First-principles data

Calculations on the H_i-W_Hf associate in baddeleyite-type HfO2 (net spin 2 μB at charge -1 and 1 μB at charge -2, in a metastable form at charge -1) with HISS yield a mass-weighted lattice relaxation ΔQ between the -1 and -2 charge states of 5.64 amu^½ Å and a largest shift in atomic position between the relaxed -1 and -2 charge states of 0.56 Å.